[HSE] NaSbTe2 (Amm2), P1 site ordering, fraction of unlike pairs = 50%: mean atomic volume = 31.5 Å³ per atom
[vdW-DF3-opt1] A15 Mo3Pt: computed band gap = 0.00 eV [expt.: band gap 0 eV (A15, a metal, no gap)]
[r²SCAN] YSc2Ge4 (Immm), cell parameters taken from YSc2Si4: Debye characteristic temperature from elastic data = 386.3 K
[GGA-PBEsol] Sr2NiPd (P63/mmc): near-Fermi-level density of states (DOS, window half-width ≈ 0.2 eV) = 0.770 states/eV per atom, spin polarization around the Fermi energy = -1.19 %, isotropic shear modulus μ (Hill approximation) = 11.57 GPa, aggregate Young's modulus Y (VRH) = 30.40 GPa, elastic stiffness constant C11 = 71.74 GPa, elastic stiffness constant C12 = 31.04 GPa
[DFT-LDA] RbVBr3 (P63/mmc), +0.75% uniaxial strain parallel to [1-100]: magnetization M = 0.60 μB per atom
[PET-OMat-S (machine-learned potential)] Pt7Li3 (C2/m): mean atomic volume = 14.5 Å³ per atom
[r2SCAN-L] Nb4N3 (Cmmm): computed band gap = 0.00 eV [expt.: Nb4N3 (tetragonal, I4/mmm): band gap 0 eV (a metal, no gap)]
[HSE] Sc3Mn2Ag (P4/mmm) (remark: doubtful: it relaxed to a cell whose proportions differ from the given one's by over 8%): formation energy per atom = -0.14 eV per atom